| Compound | Space group | Functional | Theoretical E_gap [eV] |
|---|---|---|---|
| ClH2Rb | Pmmn, orthorhombic | HSE06 | 6.84 |